First-principles data

crystal & symmetry & system & functional & remark & quadrupole coupling eQVzz/h of ³⁹K [MHz] & net spin on the atom (in its Voronoi cell) [electrons] \\
\hline
alpha-quartz SiO$_2$ & P3$_2$21, trigonal & Ga–K complex (Ga$_\text{Si}$–K$_\text{i}$), charge +1, spin 1/2, about C1 symmetry, nucleus: K with 8 O at 2.42 to 3.07 Å, part of the defect, 3.27 Å from the atom with the most spin & PBEsol on HSE06 geometries & HSE06, which gave the structure, may spread the hole too far & -5.38 & -0.001 \\